LDA predicts that ordered CaZnSi₀.₅Ge₀.₅ [C2/m] has an electronic DOS in a window of about ±0.4 eV centered on the Fermi energy of 0.284 states/eV per atom.
rVV10 gives BaSI [Immm] a calculated band gap of 2.20 eV.
BEEF-vdW predicts that Ga₃W [Pmm2] has a calculated band gap of 0.00 eV.
r2SCAN+D3(BJ) predicts that defect chalcopyrite ZnGa2Se4 [I-4] has an E_form of -0.76 eV per atom.
rev-vdW-DF2 predicts that Ru₂SiP [P4/mmm] has a calculated band gap of 0.00 eV.
HSE06 gives Sc2TaNbO8 [P-1] (remark: doubtful: the cell and its end members may not have kept one structure) a mixing enthalpy with respect to P21/c ScTaO₄ and P21/c ScNbO₄ of 0.152 meV atom⁻¹.
BEEF-vdW predicts that NbHfC [Pmn2₁] has an electronic DOS in a window of about ±0.2 eV centered on the Fermi energy of 0.410 states/eV per atom.
r2SCAN+D3(BJ) gives AlBi₃S₆ [R3m] (on the lattice of Bi3AlSe6) a lowest ω_opt(Γ) (< 0 if imaginary) of -62.55 cm⁻¹.
HSE06 predicts that Ag₆AsPS₈ [Pm] (-2.4% uniaxial strain along [100]) has a calculated band gap of 1.85 eV.
vdW-DF2 gives AlTlZnSeTe₃ [P1] a calculated band gap of 0.00 eV.
PBEsol gives tin disulfide [Fd3̄m] (-2.4% uniaxial strain along [001]) an E(ε) − E(0) of 2.031 meV atom⁻¹ and an axial stress under uniaxial loading (tensile positive) of -1.148 GPa.
PET-OMat-S (machine-learned potential) predicts that Zn₃Ni₂CoZr₃ [P6̄2m] has an E_form of -0.40 eV per atom.
LDA predicts that TaP [I41md] has a lowest ω_opt(Γ) (< 0 if imaginary) of 145.6 cm⁻¹.
HSE06 predicts that Hf₂NbSiC₄ [P3m1] has an electronic DOS in a window of about ±0.2 eV centered on the Fermi energy of 0.382 states/eV per atom.
PBEsol+DMFT predicts that GaMn₃Hf₂ [R3̄m] (-0.5% biaxial strain in the (0001) plane) has a largest screened d-shell local moment in the paramagnetic phase of 0.690 Bohr magnetons, a maximum equal-time d-shell moment of 2.134 Bohr magnetons and a ratio of the quasiparticle effective mass to the band mass of 1.645.
MS0 gives ZnBaOTe [P6₃mc] an average volume per atom of 25.9 Å3/atom.
PBEsol predicts that Zr6C2O [P-31m] (remark: without LO-TO splitting) has a highest-frequency Γ mode without LO–TO splitting of 570 cm⁻¹.
MACE-MPA-0 (machine-learned potential) predicts that HfZrCGe [P-6m2] (remark: without LO-TO splitting) has a highest-frequency Γ mode without LO–TO splitting of 485 cm⁻¹.
PBEsol predicts that ordered In₀.₂₅Ga₀.₇₅As₀.₂₅Sb₀.₇₅ [Cm] (at 3 GPa) has an average volume per atom of 21.7 Å3/atom.
r2SCAN+rVV10 predicts that ordered Sn₀.₁Ge₀.₃Si₀.₆ [Imm2] (remark: doubtful: it includes the strain energy of another functional's geometry) has an E_form of 0.05 eV per atom.
PBEsol predicts that GaLi₃Ca₂ [Cm] has a lowest ω_opt(Γ) (< 0 if imaginary) of 79.58 cm⁻¹, an electron-phonon coupling constant λ of 0.386 and an electron MFP at room temperature of 4.847 nm.
r2SCAN predicts that Y₂SrF₈ [C2/m] (-1% uniaxial strain along [001]) has a lowest ω_opt(Γ) (< 0 if imaginary) of 28.46 cm⁻¹, a mean electronic dielectric constant ε_∞ of 2.417 and a directionally averaged long-wavelength refractive index of 1.554.
MACE-MPA-0 (machine-learned potential) predicts that Ga₃Zn₂La [P6/mmm] has a second-order elastic constant C44 of 25.94 GPa, a ν (Hill average) of 0.324, a longitudinal acoustic velocity (polycrystalline average) of 3.870 km/s, a transverse wave speed c_T in a polycrystalline solid of 1.974 km/s and a Debye temperature derived from elastic moduli of 245.2 K.
r2SCAN+D3(BJ) predicts that W₂NbS₄Te₂ [Cm] (at 3 GPa) has a unit-cell edge length a of 15.68 angstrom, a lattice parameter b of 3.324 angstrom, a lattice parameter c of 7.257 angstrom, a density of 7.925 g/cm³, a mean nearest-neighbour distance of 2.473 angstrom and a shortest Te nearest-neighbour distance of 2.686 angstrom.